Computed values

Calculations on Ni2RhCr in I-4m2 with MACE-MPA-0 (machine-learned potential) yield a cell volume per atom of 12.1 Å³/atom.
With Hartree-Fock, we obtain for Zn2CuGaSe4 in Pmm2 (remark: doubtful: it includes the strain energy of another functional's geometry) a total energy with respect to the I-42m-ordered phase of 52.45 meV per atom.
Calculations on PdNiY2As2 in Pmc21 (uniaxial strain ε = +0.8% along [010]) with DFT-HSE06 yield a calculated energy gap of 0.00 eV.
Calculations on C7BrF4N in Pna21 (at 2 GPa) with rVV10 yield a conduction-band effective mass of 2.72 m₀.
Calculations on C4H21NO6 in P21/m (pressurized to 0.5 GPa) with r2SCAN+D4 (remark: doubtful) yield a hole effective mass (harmonic mean over directions) of 4.514 m₀.
Calculations on AlGaSTeSe in P1 (-1% (100) biaxial strain) with DFT-PBEsol yield a conduction-band effective mass of 0.25 m₀.
With DFT-HSE06, we obtain for BiCu2NdO2Se2 in P4mm a net spin moment of 0.38 μB/atom.
With DFT-PBEsol, we obtain for Fe2Co3Pt in P-3m1 (+1.2% uniaxial strain along [0001]) an electronic density of states near the Fermi level (within about 0.2 eV) of 0.839 states/eV per atom, a spin polarization P close to the Fermi level of -52.67 %, a highest spin moment of any atom of 2.653 Bohr magnetons, an E_strain of 1.797 meV per atom and a uniaxial tensile stress (negative in compression) of 4.412 GPa.